rubidium aluminate in No. 227
functional: PET-OMat-S (machine-learned potential)
polycrystalline longitudinal sound velocity: 6.349 km/s
aggregate shear-wave velocity VS: 3.418 km/s
Debye temperature (elastic): 444.5 K

B2 cesium auride
functional: PET-OMat-S (machine-learned potential)
polycrystalline longitudinal sound velocity: 1.700 km/s
aggregate shear-wave velocity VS: 0.991 km/s
Debye temperature (elastic): 94.26 K
measured: Debye temperature 72 K (CsCl type, from Moessbauer data, at 1 bar, Au-197 Moessbauer)

galena (lead sulfide)
functional: MS2
polycrystalline longitudinal sound velocity: 3.666 km/s
aggregate shear-wave velocity VS: 2.053 km/s
Debye temperature (elastic): 229.2 K
measured: longitudinal speed of sound 3450 m/s (300 K, ultrasonic pulse-echo), transverse speed of sound 1910 m/s (NaCl type), Debye temperature 229 K (rock salt, 300 K)

CsCl-type LiHg in No. 221
functional: PET-MAD-S 1.6 (machine-learned potential)
polycrystalline longitudinal sound velocity: 2.346 km/s
aggregate shear-wave velocity VS: 1.152 km/s
Debye temperature (elastic): 147.2 K

In2Al3P2As3 in No. 44
functional: DFT (PBEsol)
polycrystalline longitudinal sound velocity: 5.324 km/s
aggregate shear-wave velocity VS: 2.930 km/s
Debye temperature (elastic): 338.0 K

NiHgF3 in No. 221
functional: MACE-MPA-0 (machine-learned potential)
polycrystalline longitudinal sound velocity: 4.481 km/s
aggregate shear-wave velocity VS: 2.193 km/s
Debye temperature (elastic): 308.0 K

Mg3Tm in No. 221
functional: CHGNet 0.3.0 (machine-learned potential)
polycrystalline longitudinal sound velocity: 3.688 km/s
aggregate shear-wave velocity VS: 1.745 km/s
Debye temperature (elastic): 200.3 K

Mg3ZnS4 in Pm-3m
functional: DFT (PBEsol)
polycrystalline longitudinal sound velocity: 6.904 km/s
aggregate shear-wave velocity VS: 4.075 km/s
Debye temperature (elastic): 522.9 K

HfC in Fm-3m, on the lattice of TiC
functional: PET-OMat-S (machine-learned potential)
polycrystalline longitudinal sound velocity: 7.690 km/s
aggregate shear-wave velocity VS: 4.378 km/s
Debye temperature (elastic): 668.0 K
measured: unstrained HfC (NaCl type, Fm-3m): Debye temperature 549 K (calorimetric)

LaTe in Pm-3m
functional: DFT-LDA
polycrystalline longitudinal sound velocity: 3.929 km/s
aggregate shear-wave velocity VS: 2.166 km/s
Debye temperature (elastic): 233.8 K
measured: LaTe (NaCl type, Fm-3m): Debye temperature 175 K (calorimetric, from specific heat at helium temperatures)

Fe2SbTe in No. 187
functional: DFT (PBEsol)
polycrystalline longitudinal sound velocity: 4.942 km/s
aggregate shear-wave velocity VS: 2.820 km/s
Debye temperature (elastic): 364.1 K

fluorite-type PtSn2
functional: MACE-MPA-0 (machine-learned potential)
polycrystalline longitudinal sound velocity: 3.364 km/s
aggregate shear-wave velocity VS: 1.525 km/s
Debye temperature (elastic): 178.6 K